DFT results

| Compound | Space group | System | Theory | Remark | Formation enthalpy [eV] |
|---|---|---|---|---|---|
| Cs2Sn2O3 | R-3m | neutral point defect V_{O}, 28-atom supercell, elemental reference states | r2SCAN meta-GGA | - | 4.15 |
| TiSn2PtSe8 | P2/m | neutral point defect Pt_{Se} (next to 2 Sn and 1 Ti), 24-atom supercell, elemental reference states | BEEF-vdW | doubtful: it includes the strain energy of another functional's geometry | 0.66 |
| K2NaAg3C6N6 | P-31m | neutral point defect Ag_{i}, 54-atom supercell, elemental reference states | DFT (PBEsol) | - | 1.77 |
| LiCa4B3N6 | Im-3m | neutral point defect H_{i}, 28-atom supercell, elemental reference states | SevenNet-0 (machine-learned potential) | - | 0.49 |